Task: estimate the PBEsol result for the yttrium ruthenium silicide YRu₃Si₂ (P6/mmm, hexagonal) ((0001) plane strained biaxially by -3%, remaining dimensions unchanged) (remark: doubtful: the k-mesh, or the interpolation on it, may be too coarse).
Answer: density of states within about 0.2 eV of the Fermi level 0.878 states/eV per atom

Task: estimate the HSE06@PBE result for GeSiN₂O (Cm, monoclinic) (-1.5% biaxial strain parallel to (001)).
Answer: calculated smallest direct gap 5.360 eV

Task: estimate the GW (G0W0 from PBE) result for the cesium iodide CsI (Pm3̄m, cubic) (with the lattice vectors of CsBr).
Answer: calculated band gap 5.68 eV
In experiments on unstrained CsI (CsCl type, Pm-3m), the band gap is 6.1 eV.

Q: What does PBE give for the Au-Pd-Cu-Sn compound Au₃PdCu₄Sn₄ (Amm2, orthorhombic) (uniaxial strain ε = -0.75% along [100])?
A: The volume is 18.3 Å³/atom.

Task: estimate the PBEsol result for SiSn (I4̄m2, tetragonal) (under 3 GPa).
Answer: lattice constant a 5.241 Å, lattice constant c 2.945 Å, density 6.025 g/cm³, mean distance to the nearest neighbour 2.722 Å, shortest distance from Sn to its first shell of neighbours 2.722 Å and longest distance from Sn to its first shell of neighbours 2.945 Å

Task: estimate the vdW-DF-cx result for the cadmium lead phosphide Cd₂PbP₂ (P4̄m2, tetragonal).
Answer: energy of formation 0.14 eV/atom

Q: What does PBEsol give for CsCl-type AlRu (-3% strain along the [111] axis, no transverse cell relaxation) (remark: without LO-TO splitting)?
A: The top optical phonon is 373 cm-1.

Q: What does PBE+D3(BJ) give for W2MoS3Se3 (Cm) (-0.8% biaxial strain in the (001) plane)?
A: The lattice constant a is 12.49 Å, the lattice constant b is 3.193 Å, the lattice constant c is 9.687 Å, the density is 8.014 g/cm³, the mean distance to the nearest neighbour is 2.442 Å and the shortest distance from Se to its first shell of neighbours is 2.520 Å.